Calculated properties

We ran r²SCAN+U+rVV10 on Ti3W(PO4)6 (space group R3) and found that its bulk elastic modulus is 54 GPa.
We ran r2SCAN meta-GGA on HgLu2O4 (space group C2/m, monoclinic) and found that its bulk elastic modulus is 132 GPa.
When Au4Cu5RbGe4 (space group I4/mcm, tetragonal) is calculated with DFT (PBEsol), the bulk elastic modulus is 105 GPa.
We ran r²SCAN+rVV10 on NaScBi (space group I4/mmm) and found that its bulk elastic modulus is 32 GPa.
When IrNaSi (space group P4/nmm, tetragonal) is calculated with r2SCAN meta-GGA, the bulk elastic modulus is 64 GPa.
We ran r2SCAN meta-GGA on HfAg (space group Cmcm) and found that its bulk elastic modulus is 120 GPa.
We ran r2SCAN meta-GGA on Pb2GeSe4O12 (space group P2_1/c, monoclinic) and found that its bulk elastic modulus is 42 GPa.
We ran r²SCAN+U on Ni5SiO7 (space group R3m, rhombohedral) and found that its bulk elastic modulus is 202 GPa.